Calculated properties

r2SCAN+rVV10 gives amorphous gallium-germanium-silicon-sulfur (20 at.% Ga, 14 at.% Ge, 16 at.% Si and 50 at.% S) (remark: a learned potential made the glass) a material density of 3.13 g/cm3.
DFT-r2SCAN predicts that amorphous Hf20.3Y12.2Mg4.4O63.2 (remark: a learned potential made the glass) has a total dielectric constant (electronic + ionic) of 19.204.
r2SCAN+rVV10 predicts that amorphous germanium-silicon-selenium-sulfur (33 at.% Ge, 8 at.% Si, 29 at.% Se and 30 at.% S) (remark: a learned potential made the glass; its conductivities tend to be high) has a 300 K min. thermal conductivity (Cahill-Pohl) of 0.36 W/m-K, a Cahill-Pohl lower limit to the thermal conductivity at high T of 0.37 W/m-K, a longitudinal sound velocity of 2.83 km/s and a shear-wave velocity VS of 1.56 km/s.
DFT-r2SCAN gives amorphous Si66Y34 oxynitride with 18% N (remark: a learned potential made the glass) an energy of formation of -2.840 eV per atom.
r2SCAN+rVV10 gives amorphous Hf54Si24Sr11Zr11 oxide (remark: a learned potential made the glass) a material density of 6.69 g/cm3.
r2SCAN+rVV10 gives amorphous Si19.8Al16.2O64 (remark: a learned potential made the glass) a mean Born effective charge (BEC) on aluminum atoms of 2.72 e, a mean Born effective charge (BEC) on oxygen atoms of -1.68 e and a mean Born effective charge (BEC) on silicon atoms of 3.19 e.
r2SCAN+rVV10 gives amorphous antimony-tellurium-selenium (57 at.% Sb, 13 at.% Te and 30 at.% Se) (remark: a learned potential made the glass) a material density of 5.741 g/cm3, a Young modulus of 25.301 GPa, an average coordination number Z of 2.758, an average distance between bonded atoms of 2.796 Å and a formation energy E_f of -0.044 eV per atom.
r2SCAN+rVV10 predicts that amorphous Bi16.7Ta16.7O66.7 (remark: a learned potential made the glass) has a constant-volume specific heat (harmonic approximation, 500 K) of 0.298 J g⁻¹ K⁻¹ and a constant-volume specific heat (harmonic approximation, 600 K) of 0.307 J g⁻¹ K⁻¹.
DFT-HSE06 gives titanium on the magnesium site in amorphous CaMgSi2O6 (mean value for the sites sampled) (remark: this method missed its lab check; a learned potential made the glass; HSE06 spreads holes too much in silica) a -1 → 0 charge transition level above the valence band top, atoms fixed in the relaxed structure of charge state -1 of 2.89 eV and a vertical charge transition level below the CBM, charge -1 to 0 of 2.84 eV.
DFT-r2SCAN predicts that amorphous copper-zirconium (58.6 at.% Cu and 41.4 at.% Zr) (remark: a learned potential made the glass) has a Kubo–Greenwood ρdc at room temperature of 171 μΩ·cm.
DFT-r2SCAN predicts that amorphous Ta4W4SiC (remark: a learned potential made the glass; this method failed its lab check) has a total thermal conductivity (300 K) of 4.72 W/m-K, a thermal conductivity (electronic, 300 K) of 4.20 W/m-K and a κph at room temperature of 0.51 W/m-K.
r2SCAN+rVV10 gives amorphous Hf68Si32 oxide (remark: a learned potential made the glass) a clamped-ion relative permittivity of 3.64 and a static dielectric constant (electronic + ionic) of 13.6.